{"compound": "amorphous In-Ga oxide (In:Ga = 1:1)", "system": "In atom (bonded to 5 O; 3.50 Å from the defect) at an O vacancy holding one H (charge +1; as H on metal; the missing O was bonded to 1 In and 3 Ga; nearest metals Ga at 1.8 Å, In at 2.0 Å, Ga at 2.5 Å, Ga at 2.7 Å and Ga at 3.0 Å)", "method": "HSE06 on r²SCAN geometries", "remark": "such values missed their lab check, which had only other elements; a learned potential made the glass", "¹¹⁵In NQCC (C_Q) [MHz]": -349}